formula; system; method; remark; result
amorphous gallium zinc oxide with an atomic Ga:Zn ratio of 1:5; Zn atom (bonded to 4 O at 1.92 to 2.06 Å), pristine structure from quench run 5; LAK on r2SCAN geometries; "such values missed their lab check; a learned potential made the glass; the sign means little, as η is near 1"; ⁶⁷Zn C_Q 26.7 MHz
amorphous In-Zn oxide (In:Zn = 1:2); "Zn atom (with a share of the trapped electrons; neighbours O at 1.99, 2.03 and 2.13 Å; nearest metal Zn at 2.67 Å; 1.44 Å from the defect) at an O vacancy (charge 0; the missing O was bonded to 4 Zn; nearest metals Zn at 1.4 Å, Zn at 1.6 Å, Zn at 1.7 Å, Zn at 2.3 Å and Zn at 3.1 Å)"; HSE06 on r2SCAN geometries; "such values missed their lab check; a learned potential made the glass; the sign means little, as η is near 1"; "⁶⁷Zn C_Q 11.2 MHz; η_Q 0.92"
amorphous In-Ga-Zn oxide (In:Ga:Zn = 2:1:3); "Zn atom (bonded to 4 O; 3.84 Å from the defect) at interstitial H (charge -1; as H on metal; nearest metals Zn at 1.7 Å, Ga at 1.8 Å, In at 2.6 Å, Ga at 3.0 Å and Zn at 3.0 Å)"; HSE06 on r2SCAN geometries; "such values missed their lab check; a learned potential made the glass; usually not the lowest form at this charge"; ⁶⁷Zn C_Q 14.3 MHz
amorphous gallium zinc oxide with an atomic Ga:Zn ratio of 1:1; "Zn atom (bonded to 4 O; 3.61 Å from the defect) at interstitial H (charge -1; as H on metal; nearest metals Zn at 1.7 Å, Zn at 1.8 Å, Zn at 2.3 Å, Zn at 2.4 Å and Zn at 2.7 Å)"; LAK on r2SCAN geometries; "such values missed their lab check; a learned potential made the glass; usually not the lowest form at this charge; includes a lasting rearrangement of the glass"; ⁶⁷Zn C_Q -18.7 MHz
amorphous Ga-Zn oxide (Ga:Zn = 1:2); "Zn atom (bonded to 4 O; 3.14 Å from the defect) at an O vacancy (charge 0; the missing O was bonded to 4 Zn; nearest metals Zn at 1.4 Å, Zn at 1.4 Å, Zn at 1.7 Å, Zn at 3.1 Å and Zn at 3.4 Å)"; HSE06 on r2SCAN geometries; "such values missed their lab check; a learned potential made the glass"; ⁶⁷Zn C_Q 33.0 MHz
amorphous indium zinc oxide with an atomic In:Zn ratio of 1:3; "Zn atom (bonded to 4 O; 3.55 Å from the defect) at interstitial H (charge -1; as a hydroxyl; nearest metals Zn at 2.3 Å, Zn at 2.4 Å, Zn at 2.4 Å, In at 2.7 Å and Zn at 2.8 Å)"; r2SCAN; "such values missed their lab check; a learned potential made the glass; it may ionize in a larger cell; metals trap two of the electrons, and in HSE06 such forms are almost never as stable as charge +1; includes a lasting rearrangement of the glass"; "⁶⁷Zn C_Q -21.8 MHz; η_Q 0.50"
amorphous indium zinc oxide with an atomic In:Zn ratio of 1:5; "Zn atom (bonded to 4 O; 2.50 Å from the defect) at an O vacancy holding two H (charge +2; as one H on metal and a hydroxyl; the missing O was bonded to 2 In and 2 Zn; nearest metals Zn at 1.8 Å, In at 2.4 Å, In at 2.4 Å, Zn at 2.8 Å and Zn at 3.6 Å)"; HSE06 on r2SCAN geometries; "such values missed their lab check; a learned potential made the glass; the sign means little, as η is near 1"; ⁶⁷Zn C_Q -21.0 MHz
amorphous In-Ga-Zn oxide (In:Ga:Zn = 1:1:2); "Zn atom (bonded to 3 O and 1 H; to 3 O without the defect; 1.78 Å from the defect) at an O vacancy holding one H (charge -1; as H on metal; the missing O was bonded to 2 Ga and 1 Zn; nearest metals Ga at 1.5 Å, Ga at 1.7 Å, Zn at 2.1 Å, Zn at 3.2 Å and Zn at 3.4 Å)"; r2SCAN; "such values missed their lab check; a learned potential made the glass; metals trap two of the electrons, and in HSE06 such forms are almost never as stable as charge +1"; "⁶⁷Zn C_Q 36.2 MHz; η_Q 0.12"